{"formula": "amorphous SiO2 with 4.1 OH groups/nm²", "case": "Si atom (in ClH2OSi; bonded to H, O and Cl, and to O of the surface) of the adsorbed product of the step O-SiHCl2* + H2O → O-SiHCl(OH)* + HCl (earlier: SiHCl3 binds at O-H and loses Cl as HCl), coverage 0.69 × 10¹⁴ cm⁻²", "xc": "r²SCAN ΔSCF on r²SCAN+rVV10 geometries", "remark": "its lab check passed, but had no case like this; one small patch, and a learned potential made the glass; the surface is metastable, as it has a lower form; the product may have lower forms", "Si 2p3/2 BE (vs. E_vac of the adsorbate-free surface, one-point calibration to experiment) [eV]": 108.55, "Si 2p3/2 chemical shift referenced to the substrate's own Si 2p3/2 line [eV]": -0.31, "initial-state contribution to the Si 2p3/2 core-level shift relative to the substrate peak [eV]": -0.48, "relaxation contribution to the Si 2p3/2 chemical shift with respect to the substrate peak [eV]": 0.17}
{"formula": "(2×1)-reconstructed Si(100) surface with each dimer atom capped by one H", "case": "surface Si atom (bonded to 2 Si, and to 2 F of the adsorbate; level with the adsorbate-free surface's top heavy atom) beside reacted F2 (split into 2 × F (on Si)), coverage 0.85 × 10¹⁴ cm⁻²", "xc": "HSE06 ΔSCF on r²SCAN+rVV10 geometries", "remark": "other products may be lower", "Si 2p3/2 BE (vs. E_vac of the adsorbate-free surface, one-point calibration to experiment) [eV]": 106.24, "Si 2p3/2 chemical shift referenced to the substrate's own Si 2p3/2 line [eV]": 2.33}